Computed values

According to LAK on r²SCAN geometries, a Ga atom (bonded to 5 O at 1.90 to 2.00 Å) in amorphous InGaZnO4 quenched at 270 K/ps (no defects, quench #8) (remark: such values missed their lab check; a learned potential made the glass) has a ⁷¹Ga quadrupole coupling C_Q (eQV_zz/h) of 16.1 MHz.